Task: estimate the MACE-MPA-0 (machine-learned potential) result for rhombohedral YKSTe (R3m, #160).
Answer: volume 32 Å³/atom

Q: What does DFT (r2SCAN) give for V2In (I4/mmm) (+1.5% uniaxial strain along [001])?
A: The volume is 16 Å³/atom.